{"compound": "ScIn2GaN4", "space_group": "P3m1", "system": "neutral H interstitial, 32-atom cell", "method": "DFT-PBEsol", "largest host-atom relaxation distance [angstrom]": 0.243}
{"compound": "Ge1 Mg2 O6 Si1", "space_group": "Cm, No. 8", "system": "neutral O self-interstitial (Oᵢ), 30-atom host supercell", "method": "HSE06@PBE", "calculated maximum bandgap in the neighbourhood of the Fermi energy [eV]": 5.108, "calculated energy gap between occupied and unoccupied states [eV]": 5.108}
{"compound": "ordered Sn₀.₂₅Si₀.₂₅Ge₀.₅", "space_group": "P6₃mc, No. 186", "system": "(101̄0) facet, 14.3 Å film with H-terminated surfaces", "method": "DFT-PBEsol", "distance between the slab's top and bottom atomic planes, not counting H [angstrom]": 13.22, "shortest distance between non-H atoms [angstrom]": 2.410}
{"compound": "Mg2 N4 Si1 Sn1", "space_group": "P2₁, No. 4", "method": "rev-vdW-DF2", "remark": "doubtful: it includes the strain energy of another functional's geometry", "ΔEf [eV atom⁻¹]": -0.9}
{"compound": "F1 Li2 O2 V1", "space_group": "C2/m, No. 12", "system": "(1 1 0) facet, film 7.9 angstroms in thickness", "method": "r²SCAN+D3(BJ)", "surface energy γ [J/m2]": 1.5}
{"compound": "ruthenium cobalt nickel silicide (RuCoNi₂Si₈)", "space_group": "P4/mmm, No. 123", "system": "neutral Si self-interstitial (Siᵢ), 24-atom host supercell", "method": "DFT-PBE", "largest host-atom relaxation distance [angstrom]": 0.397}
{"compound": "S2 Se3 Te1 Zn6", "space_group": "C2, No. 5", "method": "Stillinger-Weber (force field)", "V/N [A^3/atom]": 23}
{"compound": "C1 N3 Ti4", "space_group": "R3̄m, No. 166", "method": "DFT (LDA)", "density of states N(E) averaged over approximately EF ± 0.2 eV [states/eV per atom]": 0.367}
{"compound": "barium strontium rhodium germanide (BaSrRh₄Ge₄)", "space_group": "C2/m, No. 12", "system": "(0 1 0) facet, film 6.3 angstroms in thickness", "method": "DFT-PBE", "work function φ [eV]": 3.6}
{"compound": "intermetallic CoAl₂", "system": "slab cut parallel to the (001) plane, approximately 8 Å thick, with Ru on the outermost Al sites", "method": "DFT-r2SCAN", "density of states N(E) averaged over approximately EF ± 0.2 eV [states/eV per atom]": 0.719, "spin polarisation near the Fermi level [%]": -42.90, "largest on-site spin moment [μB]": 1.846}
{"compound": "magnesium lead iodide (MgPb₃I₈)", "space_group": "P2/m, No. 10", "system": "atomically thin sheet, N = 2 layers", "method": "PBE+D3", "EA [eV]": 3.6}
{"compound": "CuInGe2O6", "space_group": "R3", "method": "MACE-MPA-0 (machine-learned potential)", "ΔEf [eV atom⁻¹]": -1.5}
{"compound": "intermetallic TiCo", "space_group": "Pm3̄m, No. 221", "method": "DFT-r2SCAN", "remark": "not the ground state", "density of states N(E) averaged over approximately EF ± 0.4 eV [states/eV per atom]": 0.628, "spin polarisation near the Fermi level [%]": 64.55, "largest on-site spin moment [μB]": 1.275}
{"compound": "Cd3 Hg1 S1 Te3", "space_group": "Pm, No. 6", "system": "Sb substituting for Te (Sb_{Te}) (site 2 of 3), 1 of 12 replaced", "method": "DFT-PBEsol", "lattice parameter a [angstrom]": 7.392, "b-axis lattice constant [angstrom]": 4.452, "unit cell dimension c [angstrom]": 7.719, "⟨dNN⟩ (dopant site, 4-fold coordination) [angstrom]": 2.743, "relative change in volume per atom [%]": -0.256}
{"compound": "ordered In₀.₅Al₀.₅N", "space_group": "P3m1, No. 156", "method": "PET-OMAD-S (machine-learned potential)", "V/N [A^3/atom]": 13}
{"compound": "alpha-Ga₂O₃", "method": "PBEsol+D3(BJ)", "calculated band gap Eg [eV]": 2.2, "expt.": "band gap = 5.1 eV (α, corundum)"}